{"formula": "an isolated pair of neutral S and Mo atoms", "case": "lowest electronic state found, head-on collision, by centre-of-mass energy", "xc": "scalar-relativistic Hartree-Fock", "remark": "not checked against measurements", "minimum internuclear distance at a collision energy of 1 eV [angstrom]": 1.849, "minimum internuclear distance at a collision energy of 3 eV [angstrom]": 1.742, "minimum internuclear distance at a collision energy of 10 eV [angstrom]": 1.545, "minimum internuclear distance at a collision energy of 30 eV [angstrom]": 1.310, "minimum internuclear distance at a collision energy of 100 eV [angstrom]": 1.035, "minimum internuclear distance at a collision energy of 300 eV [angstrom]": 0.789}
{"formula": "free pair of neutral aluminum and lanthanum atoms", "case": "lowest electronic state found, head-on collision, by centre-of-mass energy", "xc": "scalar-relativistic LDA", "remark": "not checked against measurements", "minimum internuclear distance at a collision energy of 1 eV [angstrom]": 1.977, "minimum internuclear distance at a collision energy of 3 eV [angstrom]": 1.861, "minimum internuclear distance at a collision energy of 10 eV [angstrom]": 1.647, "minimum internuclear distance at a collision energy of 30 eV [angstrom]": 1.399, "minimum internuclear distance at a collision energy of 100 eV [angstrom]": 1.080, "minimum internuclear distance at a collision energy of 300 eV [angstrom]": 0.790}
{"formula": "free pair of neutral phosphorus and thallium atoms", "case": "lowest electronic state found, head-on collision, by centre-of-mass energy", "xc": "scalar-relativistic r²SCAN", "remark": "not checked against measurements", "minimum internuclear distance at a collision energy of 300 eV [angstrom]": 0.840, "minimum internuclear distance at a collision energy of 1000 eV [angstrom]": 0.599, "minimum internuclear distance at a collision energy of 3000 eV [angstrom]": 0.4177}
{"formula": "free pair of neutral chlorine and niobium atoms", "case": "lowest electronic state found, head-on collision, by centre-of-mass energy", "xc": "scalar-relativistic MP2", "remark": "not checked against measurements", "minimum internuclear distance at a collision energy of 30 eV [angstrom]": 1.304, "minimum internuclear distance at a collision energy of 100 eV [angstrom]": 1.035, "minimum internuclear distance at a collision energy of 300 eV [angstrom]": 0.795, "minimum internuclear distance at a collision energy of 1000 eV [angstrom]": 0.544, "minimum internuclear distance at a collision energy of 3000 eV [angstrom]": 0.3721}